Calculations on the reaction SiH3CH3* → SiH2CH3* + H* on Si-terminated CoSi2(111) precovered with 6.3 CH2CHCH2 per nm² (1.12 nm² cell) with RPBE//rev-vdW-DF2 (remark: the surface itself rearranges; the search may have missed a lower arrangement of the layer; no saddle was found on the path; it binds differently on the clean surface) yield an energy of the proposed path's top less that on the clean surface, both relative to the gas of 2.15 eV.